Relaxed structures from a DFT study of these cases:
- C on O's site with added H near the interface of amorphous Al2O3 on amorphous In3GaZn2O8
- C on O's site near the interface of amorphous Al2O3 on amorphous In3GaZn2O8

They can include metastable forms and reference structures, such as a clean host or a free molecule. Learned potentials proposed many of the starting structures, and made any amorphous part.

A periodic cell (Al52CGa10In30O157Zn20, charge +4), relaxed in HSE06:
270
Lattice="11 0 0 0 11 0 0 0 26.1985" pbc="T T T"
O 7.629 9.436 0.297
O 0.291 9.973 0.351
In 8.244 3.448 0.495
In 2.674 3.861 0.634
O 5.647 7.238 0.647
Zn 3.513 0.388 0.725
Zn 6.882 0.148 0.834
Ga 5.872 5.381 1.039
O 9.178 5.155 1.096
In 0.04 6.021 1.101
In 3.58 7.511 1.123
O 6.054 3.106 1.15
O 1.412 7.635 1.169
In 9.428 9.056 1.195
O 3.993 5.282 1.402
Zn 0.112 2.636 1.686
O 3.276 9.733 1.769
O 3.294 2.113 1.876
O 9.272 2.307 1.875
Zn 1.37 9.538 2.029
O 1.046 4.287 2.236
O 5.883 0.124 2.514
O 9.775 7.442 2.477
O 0.859 0.954 2.605
In 5.388 2.127 2.815
O 6.599 5.705 2.802
Zn 8.572 5.799 2.83
O 8.93 10.467 2.756
O 4.089 7.382 3.186
Zn 4.321 5.242 3.367
Ga 2.369 1.64 3.457
In 4.426 9.629 3.531
Ga 10.398 0.228 3.551
Zn 8.987 2.761 3.716
O 0.316 9.537 3.695
O 7.233 2.004 3.983
O 4.779 3.529 4.21
O 9.583 4.573 4.173
O 3.592 0.53 4.297
In 0.742 4.634 4.318
Ga 10.256 7.934 4.276
O 6.223 9.06 4.324
In 7.361 10.803 4.323
O 0.697 6.752 4.468
Zn 2.634 7.251 4.495
In 6.44 7.027 4.607
O 2.807 5.353 4.723
O 10.108 1.505 4.837
O 1.767 2.751 4.828
O 8.589 7.282 4.968
O 3.181 8.941 5.292
Zn 1.428 9.693 5.286
In 6.442 2.907 5.672
O 6.816 5.05 5.695
O 8.738 10.322 5.889
In 3.324 3.91 5.979
Zn 4.362 0.645 6.077
O 6.348 0.649 6.118
In 8.915 5.13 6.105
O 10.816 8.495 6.174
O 5.21 7.1 6.351
Zn 1.2 1.765 6.513
O 4.624 2.528 6.696
O 0.097 4.935 6.685
Zn 0.607 6.787 6.669
O 1.069 10.873 6.695
In 9.341 1.098 6.797
O 8.279 3.049 6.834
In 8.706 8.54 7.005
Zn 5.827 5.563 7.323
In 4.106 8.539 7.26
O 2.141 3.17 7.563
O 8.955 6.551 7.576
O 1.928 7.93 7.734
O 4.265 10.61 7.772
Ga 0.653 9.461 7.857
O 10.875 1.907 8.05
O 6.905 8.962 8.108
In 6.453 0.025 8.189
O 4.134 4.898 8.157
In 0.371 3.898 8.555
O 8.372 0.879 8.678
In 3.917 2.77 8.689
O 10.012 9.117 8.678
In 7.682 2.942 8.906
O 6.742 4.87 8.968
O 5.775 1.872 9.118
Zn 8.41 5.881 9.245
O 4.269 8.519 9.485
O 1.378 10.109 9.463
Zn 0.755 0.985 9.589
O 9.469 4.203 9.587
Zn 2.163 7.606 9.607
In 3.387 10.514 9.79
O 2.711 1.546 9.936
In 4.83 5.378 10.057
In 6.552 8.512 10.13
Ga 10.08 8.318 10.341
O 1.272 4.031 10.507
O 8.447 7.388 10.465
O 6.699 10.605 10.486
O 0.483 7.17 10.587
In 8.654 0.362 10.838
O 4.371 3.484 10.807
O 3.097 6.506 10.923
O 7.715 2.358 11.046
O 10.465 1.532 11.07
Zn 5.771 2.093 11.117
O 5.93 6.658 11.144
Ga 2.657 3.095 11.464
In 9.327 3.551 11.56
O 9.745 9.61 11.605
In 1.34 5.708 11.836
O 3.429 9.937 11.801
In 4.177 7.975 11.933
Zn 7.74 6.591 12.128
O 6.028 8.826 12.297
O 2.126 1.693 12.579
Ga 0.325 1.647 12.713
Zn 6.278 10.674 12.674
O 8.308 4.887 12.786
O 5.102 1.29 12.914
O 2.662 4.426 12.852
O 8.15 0.079 13.106
O 10.719 3.364 13.115
Ga 9.024 9.44 13.314
In 3.246 0.219 13.447
O 8.206 7.81 13.616
Zn 4.212 5.086 13.742
O 0.344 6.061 13.727
O 10.709 0.503 13.924
O 4.31 7.09 13.88
O 5.809 4.045 13.977
Ga 5.876 2.254 14.31
Al 7.66 4.329 14.335
In 6.263 8.119 14.289
O 7.707 2.537 14.518
Al 10.895 4.472 14.463
O 1.343 8.975 14.516
C 2.592 9.467 14.632
O 5.978 10.13 14.684
In 8.922 0.971 15.025
Al 0.731 7.195 15.024
O 9.676 9.71 15.088
Al 0.418 10.579 15.294
O 9.408 4.516 15.425
O 3.375 8.962 15.421
O 7.262 5.593 15.54
O 1.716 0.757 15.554
O 0.968 4.015 15.782
O 2.092 6.553 15.82
O 5.323 1.459 15.926
O 4.149 5.406 15.917
Al 3.775 7.214 15.855
O 10.341 7.163 16.076
O 5.603 7.414 16.134
Al 6.077 10.843 16.246
Al 8.81 6.171 16.329
O 10.376 2.02 16.407
Al 1.349 2.27 16.377
O 3.067 3.069 16.374
Al 2.498 4.8 16.385
Al 5.783 5.578 16.548
O 7.771 0.218 16.684
Al 9.725 8.775 16.658
O 8.18 7.928 16.841
O 0.239 9.742 16.879
Al 4.581 2.62 17.074
Al 9.58 3.453 17.137
O 5.742 3.93 17.36
O 5.531 9.633 17.406
Al 6.561 8.06 17.555
O 8.039 2.735 17.805
O 8.883 5.06 17.784
O 3.707 7.607 17.762
O 6.553 6.168 18.108
O 2.73 10.278 18.128
O 2.284 5.112 18.157
Al 7.892 1.05 18.262
O 1.461 2.17 18.274
Al 7.237 4.28 18.271
Al 4.085 9.235 18.332
O 4.213 1.777 18.55
Al 0.996 9.566 18.46
Al 2.598 6.75 18.83
Al 2.623 0.899 18.912
O 10.444 3.399 18.878
O 1.304 7.916 18.997
O 10.105 8.989 19.02
O 6.493 0.478 19.159
O 9.379 0.731 19.175
Al 1.092 4.262 19.184
Al 10.931 1.668 19.274
O 6.788 8.38 19.284
O 0.865 0.049 19.451
O 0.089 5.684 19.469
Al 9.428 4.991 19.82
Al 7.202 6.68 19.779
Al 10.659 7.401 19.836
O 7.517 4.591 19.984
O 8.93 6.741 19.986
Al 5.128 1.403 20.056
O 4.513 9.23 20.118
Al 9.486 10.216 20.141
Al 6.376 9.858 20.304
O 3.412 6.59 20.4
O 3.293 0.786 20.572
O 1.938 4.098 20.79
O 5.917 6.262 20.932
O 0.531 1.833 20.981
O 5.927 2.706 21.029
O 7.998 10.115 21.007
Al 4.821 7.652 21.246
Al 1.014 0.074 21.314
O 5.566 0.228 21.392
Al 6.14 4.514 21.405
O 9.83 4.551 21.514
O 2.084 9.64 21.457
Al 3.788 10.306 21.531
Al 2.961 5.364 21.584
O 0.127 7.405 21.552
O 10.448 10.296 21.581
O 6.186 8.698 21.923
Al 1.366 2.923 22.03
O 4.361 4.476 22.236
Al 1.676 8.058 22.341
Al 6.557 1.551 22.363
Al 0.056 5.694 22.403
O 3.631 8.116 22.541
Al 7.579 9.513 22.626
O 8.208 2.221 22.716
O 1.832 6.17 22.667
Al 8.857 4.046 22.942
O 7.195 4.763 22.883
O 2.738 2.349 23.05
O 1.012 0.368 23.134
O 0.554 3.889 23.216
Al 10.545 10.039 23.33
O 3.929 10.8 23.312
O 7.005 0.007 23.522
Al 4.147 3.29 23.539
O 9.043 8.922 23.452
O 5.583 2.256 23.724
O 9.802 5.854 23.665
Al 2.55 0.74 23.811
O 0.769 8.773 23.85
O 5.036 6.38 24.15
Al 4.174 7.851 24.201
Al 8.644 1.539 24.311
Al 6.599 5.731 24.263
Al 5.393 10.766 24.327
Al 9.304 7.374 24.354
O 9.938 0.318 24.567
O 9.357 3.319 24.62
O 7.604 7.122 24.796
O 5.417 9.059 24.782
Al 0.115 3.698 24.892
O 4.05 3.33 25.321
O 2.852 8.024 25.354
O 2.211 0.449 25.481
Al 0.434 0.54 25.617
Al 5.695 2.481 25.626
Al 1.057 8.372 25.614
O 7.502 1.712 25.68
O 6.673 4.651 25.664
O 1.064 4.849 25.829
O 10.319 7.655 25.8
Al 6.606 8.212 25.782
O 5.169 0.678 25.856
O 0.422 2.275 25.949

A periodic cell (Al52CGa10In30O157Zn20, charge +4), relaxed in HSE06:
270
Lattice="11 0 0 0 11 0 0 0 26.1985" pbc="T T T"
O 0.302 10.001 0.236
O 7.556 9.445 0.29
In 8.261 3.454 0.489
In 2.606 3.785 0.666
O 5.58 7.164 0.666
Zn 6.898 0.18 0.844
Zn 3.582 0.344 0.77
O 9.24 5.102 1.141
Ga 5.777 5.283 1.068
In 3.515 7.473 1.111
In 9.406 9.095 1.101
O 6.015 3.166 1.195
O 1.36 7.669 1.164
O 3.901 5.236 1.425
In 0.093 6.001 1.395
Zn 0.099 2.464 1.603
O 9.252 2.229 1.821
O 3.282 9.678 1.765
O 3.312 2.054 1.907
Zn 1.349 9.672 1.941
O 1.077 4.016 2.295
O 9.482 7.47 2.392
O 5.851 0.111 2.503
O 0.863 0.817 2.569
O 8.87 10.493 2.666
In 5.345 2.117 2.812
O 6.518 5.642 2.828
Zn 8.46 5.746 2.786
O 4.009 7.298 3.186
Ga 2.328 1.572 3.432
Zn 4.179 5.225 3.393
Ga 10.359 0.146 3.512
Zn 8.987 2.706 3.647
O 0.229 9.45 3.579
In 4.343 9.541 3.554
O 0.592 6.524 3.681
O 7.212 2.016 3.908
Ga 10.2 7.749 4.086
O 4.714 3.526 4.226
O 9.529 4.504 4.164
In 7.316 10.754 4.189
O 3.539 0.448 4.284
In 0.688 4.489 4.347
Zn 2.374 7.162 4.272
O 6.158 9.008 4.319
In 6.372 6.961 4.585
O 10.117 1.451 4.777
O 2.663 5.327 4.823
O 1.765 2.622 4.852
O 8.499 7.148 4.96
O 3.004 8.787 5.207
Zn 1.221 9.483 5.253
In 6.459 2.886 5.611
O 6.808 4.98 5.769
O 10.806 8.139 5.847
O 8.727 10.278 5.791
O 6.304 0.616 5.926
In 3.31 3.814 5.945
Zn 4.317 0.659 6.008
In 8.895 5.042 6.092
O 5.211 7.035 6.353
Zn 1.265 1.601 6.521
O 0.102 4.804 6.622
In 9.422 1.01 6.736
O 4.698 2.507 6.718
O 0.949 10.712 6.656
O 8.285 2.914 6.8
In 8.8 8.455 6.799
Zn 0.318 6.682 7.033
In 3.924 8.404 7.109
Zn 5.763 5.488 7.352
O 2.203 3.002 7.528
O 9.184 6.497 7.575
O 4.291 10.503 7.612
O 1.78 7.841 7.744
In 6.464 10.961 7.876
O 7.037 8.962 7.965
Ga 0.79 9.463 7.998
O 10.924 1.767 8.054
O 4.131 4.855 8.245
In 0.429 3.768 8.527
O 10.099 8.99 8.539
O 8.357 0.708 8.593
In 3.98 2.74 8.703
In 7.683 2.809 8.847
O 6.771 4.763 8.979
O 5.793 1.605 9.121
Zn 8.461 5.768 9.2
O 4.066 8.396 9.259
O 9.46 4.068 9.431
O 1.48 10.127 9.549
Zn 2.348 7.438 9.627
Zn 0.878 0.993 9.679
In 3.535 10.43 9.662
O 2.853 1.44 9.926
In 6.869 8.437 9.898
In 4.874 5.284 10.149
O 1.62 3.992 10.248
Ga 10.227 8.18 10.222
O 0.617 7.029 10.432
O 8.594 7.278 10.442
In 8.878 0.283 10.653
O 4.473 3.36 10.832
O 5.945 6.873 10.816
O 7.075 10.24 10.919
O 10.534 1.554 11.027
O 7.779 2.184 10.985
Zn 5.833 1.943 11.123
O 3.229 6.405 11.146
Ga 2.671 2.91 11.398
O 10.044 9.588 11.38
In 9.107 3.69 11.479
O 4.15 9.936 11.634
In 1.329 5.552 11.815
In 4.428 7.871 11.962
Zn 7.77 6.878 12.28
O 2.002 1.375 12.421
O 10.766 4.254 12.361
O 7.768 4.946 12.503
Zn 6.202 10.235 12.664
Ga 0.173 1.474 12.775
O 5.234 1.152 12.874
O 2.597 4.096 12.861
O 6.228 8.199 12.96
In 3.341 0.111 13.23
Ga 10.037 9.382 13.243
O 9.901 0.251 13.431
O 8.836 8.049 13.579
O 0.626 6.108 13.794
O 3.537 8.13 13.963
O 0.033 2.594 14.195
O 5.73 3.895 14.185
Zn 3.852 4.254 14.226
Al 7.575 4.363 14.17
Al 10.944 4.442 14.156
Ga 6.006 2.079 14.288
O 7.807 2.476 14.345
O 0.604 8.969 14.274
C 3.373 9.298 14.461
O 6.551 10.387 14.652
O 9.31 4.696 14.798
In 7.177 8.359 14.806
Al 0.602 7.305 15.053
In 9.055 1.06 15.276
O 7.241 5.806 15.343
O 1.436 0.738 15.465
Al 0.588 10.244 15.588
O 3.272 9.332 15.706
Al 0.92 2.412 15.755
O 0.825 4.257 15.84
O 4.026 5.671 15.786
O 9.801 10.188 15.799
O 5.238 1.463 15.891
Al 8.948 5.916 16.006
O 3.084 3.292 16.087
O 1.956 6.832 16.064
O 10.144 7.21 16.121
Al 3.639 7.479 16.067
O 5.523 7.583 16.075
Al 6.138 10.961 16.274
Al 2.339 5.016 16.427
Al 5.741 5.745 16.359
O 10.316 2.138 16.672
O 7.694 0.492 16.837
O 7.996 8.405 16.782
Al 4.538 2.756 16.944
Al 9.763 8.825 17.009
O 0.632 9.254 17.017
O 5.721 4.087 17.164
O 5.478 9.764 17.387
O 8.82 4.962 17.493
Al 9.488 3.332 17.595
Al 6.451 8.162 17.59
O 3.702 7.777 17.912
O 6.559 6.271 18.018
O 7.874 2.792 18.1
Al 7.149 4.432 18.198
O 2.322 5.188 18.23
O 2.734 10.506 18.295
Al 4.088 9.437 18.409
Al 7.8 1.1 18.46
O 4.233 2.011 18.514
Al 1.134 9.624 18.628
O 1.439 2.429 18.724
Al 2.596 6.826 18.93
Al 2.672 1.174 18.981
O 10.012 8.998 18.965
O 6.384 0.465 19.243
O 10.28 3.427 19.187
Al 1.146 4.234 19.247
O 9.319 0.802 19.328
O 1.339 8.002 19.29
O 6.702 8.422 19.323
Al 10.905 1.721 19.529
O 0.074 5.676 19.466
O 0.718 0.059 19.609
Al 7.188 6.719 19.763
O 7.505 4.743 19.927
Al 10.667 7.391 19.886
Al 9.428 5.013 19.995
O 8.934 6.773 19.967
Al 5.12 1.514 20.079
O 4.484 9.346 20.187
Al 9.508 10.237 20.186
Al 6.345 9.91 20.376
O 3.431 6.623 20.47
O 3.386 0.944 20.586
O 1.904 4.176 20.909
O 5.952 2.803 21.028
O 5.914 6.336 20.953
O 7.997 10.095 21.033
O 0.469 1.831 21.25
Al 4.796 7.713 21.284
Al 6.111 4.596 21.432
Al 0.918 0.104 21.523
O 5.584 0.333 21.472
O 9.818 4.6 21.648
O 0.088 7.408 21.614
O 2.096 9.791 21.582
Al 3.808 10.451 21.57
Al 2.949 5.433 21.672
O 10.4 10.257 21.704
O 6.13 8.774 21.977
Al 1.364 3.007 22.145
O 4.347 4.514 22.271
Al 6.531 1.64 22.389
Al 1.66 8.108 22.392
Al 0.059 5.729 22.538
O 3.59 8.149 22.569
O 8.181 2.265 22.747
Al 7.545 9.54 22.665
O 1.826 6.242 22.752
O 7.171 4.816 22.899
Al 8.817 4.079 23.04
O 2.736 2.362 23.092
O 0.593 3.993 23.329
O 0.977 0.364 23.417
Al 10.405 9.925 23.437
O 3.961 10.847 23.356
O 8.941 8.843 23.499
O 7.03 0.047 23.586
Al 4.129 3.337 23.582
O 5.58 2.336 23.746
O 9.77 5.835 23.777
Al 2.609 0.78 23.908
O 0.71 8.744 23.868
O 4.98 6.387 24.146
Al 4.128 7.864 24.221
Al 8.557 1.49 24.32
Al 6.53 5.724 24.298
Al 5.414 10.768 24.382
Al 9.22 7.329 24.454
O 9.815 0.261 24.572
O 9.328 3.324 24.663
O 5.377 9.056 24.821
O 7.534 7.075 24.889
Al 0.068 3.77 24.977
Al 0.484 0.534 25.388
O 4.016 3.35 25.355
O 2.801 8.02 25.355
O 2.291 0.511 25.569
Al 5.693 2.551 25.645
O 6.604 4.583 25.644
Al 1 8.347 25.635
O 7.467 1.743 25.713
O 10.251 7.699 25.829
Al 6.537 8.188 25.845
O 5.186 0.719 25.872
O 0.429 2.255 25.861
O 1.001 4.882 25.974

A periodic cell (Al52CGa10In30O157Zn20, charge +3, net moment 1 μB), relaxed in HSE06:
270
Lattice="11 0 0 0 11 0 0 0 26.1985" pbc="T T T"
O 0.356 10.098 0.226
O 7.563 9.441 0.291
In 8.323 3.461 0.372
In 2.604 3.814 0.614
O 5.62 7.152 0.632
Zn 6.862 0.16 0.847
Zn 3.565 0.407 0.781
Ga 5.797 5.268 1.042
O 9.303 5.123 1.072
In 3.559 7.502 1.091
In 9.422 9.161 1.133
O 6.021 3.177 1.171
O 1.407 7.738 1.177
O 3.917 5.254 1.403
In 0.135 6.068 1.396
Zn 0.094 2.55 1.563
O 9.245 2.287 1.8
O 3.305 9.729 1.752
O 3.326 2.119 1.908
Zn 1.369 9.742 1.934
O 1.093 4.07 2.298
O 9.485 7.509 2.42
O 5.859 0.156 2.517
O 0.873 0.9 2.57
Zn 8.494 5.757 2.703
O 8.886 10.554 2.672
In 5.359 2.17 2.813
O 6.563 5.666 2.792
O 4.05 7.335 3.166
Ga 2.34 1.653 3.436
Zn 4.174 5.252 3.368
Ga 10.379 0.218 3.51
In 4.373 9.599 3.532
Zn 8.983 2.771 3.618
O 0.243 9.515 3.579
O 0.615 6.591 3.694
O 7.222 2.058 3.919
O 9.544 4.566 4.14
Ga 10.213 7.802 4.11
O 4.73 3.584 4.225
In 7.34 10.804 4.209
O 3.55 0.502 4.265
In 0.706 4.542 4.337
Zn 2.411 7.221 4.259
O 6.19 9.052 4.288
In 6.408 7.005 4.532
O 10.113 1.519 4.772
O 2.679 5.386 4.808
O 1.79 2.689 4.871
O 8.525 7.223 5.004
O 3.05 8.842 5.191
Zn 1.265 9.545 5.232
In 6.46 2.938 5.611
O 6.83 5.037 5.708
O 8.765 10.324 5.796
O 10.851 8.21 5.871
Zn 4.334 0.689 5.99
O 6.332 0.657 5.951
In 3.324 3.926 5.995
In 8.91 5.129 6.063
O 5.25 7.112 6.318
Zn 1.284 1.663 6.517
O 0.119 4.861 6.607
In 9.396 1.085 6.727
O 4.676 2.531 6.674
O 1.074 10.761 6.659
O 8.294 3.006 6.803
In 8.809 8.513 6.846
Zn 0.345 6.739 7.036
In 3.998 8.499 7.098
Zn 5.815 5.566 7.289
O 2.186 3.088 7.56
O 9.233 6.538 7.589
O 4.295 10.58 7.625
O 1.86 7.904 7.745
In 6.475 0.003 7.919
O 10.931 1.789 8.019
O 7.048 9 7.986
Ga 0.825 9.515 7.974
O 4.148 4.874 8.1
In 0.382 3.795 8.499
O 10.145 9.058 8.549
O 8.348 0.794 8.583
In 3.987 2.737 8.656
In 7.683 2.89 8.849
O 6.78 4.848 8.91
O 5.798 1.697 9.105
Zn 8.465 5.842 9.217
O 4.288 8.508 9.277
O 9.482 4.146 9.5
Zn 2.307 7.64 9.625
O 1.543 10.074 9.568
Zn 0.87 0.963 9.691
In 3.582 10.478 9.742
O 2.836 1.463 9.872
In 6.611 8.46 9.908
In 4.839 5.354 10.012
Ga 10.168 8.27 10.253
O 1.352 4.011 10.372
O 8.514 7.402 10.38
O 0.567 7.117 10.477
In 8.781 0.354 10.691
O 4.379 3.448 10.734
O 6.926 10.342 10.793
O 3.202 6.497 10.915
O 5.935 6.781 10.911
O 10.512 1.533 10.951
O 7.748 2.292 10.952
Zn 5.808 2.089 11.102
Ga 2.598 2.957 11.373
O 9.966 9.659 11.44
In 9.286 3.566 11.498
In 1.452 5.658 11.752
O 3.988 9.896 11.786
In 4.367 7.804 12.127
Zn 7.801 6.877 12.174
O 1.926 1.447 12.301
O 8.07 4.966 12.497
Zn 6.102 10.355 12.6
O 5.258 1.246 12.804
Ga 0.119 1.468 12.828
O 2.611 4.207 12.781
O 6.258 8.368 12.766
O 10.684 3.28 12.97
O 9.395 0.544 13.14
In 3.299 0.264 13.281
Ga 9.59 9.653 13.264
O 0.399 5.944 13.562
O 8.761 8.056 13.557
Zn 4.075 4.941 13.777
O 3.781 6.894 13.825
O 5.757 4.006 13.927
Al 7.607 4.375 14.125
O 1.219 8.572 14.222
Ga 5.926 2.205 14.251
Al 10.895 4.403 14.271
O 7.731 2.551 14.434
O 6.547 10.37 14.604
O 0.599 1.222 14.712
In 6.986 8.293 14.674
O 9.307 4.651 14.887
Al 0.672 7.019 14.91
C 1.943 9.379 14.959
O 9.961 10.047 15.113
In 9.036 1.111 15.213
O 7.216 5.735 15.34
O 3.06 9.006 15.409
Al 3.666 7.254 15.639
O 0.876 4.116 15.691
O 5.29 1.487 15.87
O 4.074 5.449 15.874
O 1.965 6.576 15.945
O 10.191 7.135 15.919
Al 0.788 10.771 15.858
Al 8.883 5.894 16.047
O 5.531 7.503 15.979
Al 1.166 2.369 16.152
Al 6.16 10.942 16.22
O 2.937 3.114 16.305
Al 2.423 4.862 16.418
Al 5.736 5.668 16.416
Al 9.728 8.815 16.42
O 10.245 2.212 16.607
O 8.024 8.337 16.621
O 7.801 0.318 16.796
O 1.653 0.874 16.945
Al 4.483 2.658 16.994
O 0.171 9.588 17.1
O 5.66 4.009 17.241
O 5.458 9.714 17.295
O 8.761 4.907 17.509
Al 6.459 8.132 17.511
Al 9.385 3.264 17.652
O 3.797 7.626 17.782
O 7.759 2.671 18.018
O 6.576 6.243 17.986
Al 7.103 4.327 18.229
O 2.364 5.13 18.215
Al 4.066 9.272 18.333
Al 7.789 0.987 18.441
O 2.614 10.136 18.395
O 4.102 1.794 18.458
Al 2.388 0.953 18.71
Al 0.907 9.499 18.727
O 1.302 2.542 18.815
Al 2.684 6.776 18.834
O 1.289 7.786 19.077
O 6.346 0.39 19.214
O 6.784 8.413 19.242
O 9.289 0.723 19.345
O 9.959 3.303 19.31
Al 1.287 4.245 19.322
O 10.209 8.962 19.394
O 0.061 5.501 19.549
O 0.762 0.148 19.593
Al 10.826 1.755 19.617
Al 7.205 6.696 19.717
O 7.445 4.652 19.945
O 8.941 6.659 19.943
Al 10.692 7.28 19.915
Al 4.949 1.39 20.014
Al 9.407 4.897 20.072
O 4.519 9.243 20.146
Al 9.484 10.227 20.312
O 3.43 6.614 20.446
Al 6.337 9.855 20.352
O 3.247 0.795 20.51
O 5.914 6.309 20.891
O 5.828 2.734 20.957
O 1.998 4.174 20.962
O 7.953 10.103 21.086
Al 4.804 7.682 21.246
O 0.436 1.859 21.32
O 5.508 0.258 21.449
Al 6.081 4.557 21.365
Al 0.962 0.132 21.485
Al 3.732 10.343 21.525
O 0.134 7.305 21.636
O 2.012 9.701 21.558
Al 2.996 5.455 21.696
O 9.742 4.616 21.782
O 10.393 10.393 21.782
O 6.167 8.687 21.957
Al 1.417 2.996 22.159
Al 6.42 1.603 22.28
O 4.389 4.518 22.277
Al 1.658 8.073 22.413
O 3.625 8.187 22.538
Al 0.13 5.697 22.606
O 8.104 2.117 22.702
Al 7.554 9.449 22.679
O 1.92 6.259 22.808
O 7.139 4.733 22.857
Al 8.69 3.833 22.96
O 2.79 2.332 23.064
O 0.688 4.017 23.323
O 3.925 10.788 23.355
O 1.001 0.354 23.459
O 8.997 8.831 23.501
Al 10.461 9.959 23.468
Al 4.156 3.324 23.562
O 7.035 10.96 23.624
O 5.572 2.264 23.717
Al 2.628 0.786 23.92
O 0.724 8.733 23.886
O 10.125 5.905 24.033
O 5.031 6.406 24.112
Al 4.153 7.867 24.191
Al 8.362 1.213 24.253
Al 6.569 5.707 24.253
Al 5.38 10.742 24.374
Al 9.326 7.351 24.505
O 9.8 0.259 24.591
O 9.277 3.435 24.593
O 7.604 7.051 24.842
O 5.415 9.036 24.802
Al 10.981 4.024 24.923
O 4.053 3.369 25.329
O 2.843 8.065 25.348
Al 0.469 0.671 25.375
O 2.288 0.696 25.596
Al 5.699 2.538 25.637
O 6.626 4.576 25.611
O 7.451 1.717 25.691
Al 1.035 8.415 25.654
O 0.352 2.409 25.816
Al 6.587 8.162 25.808
O 5.173 0.705 25.862
O 10.269 7.811 25.916
O 1.056 4.978 25.981
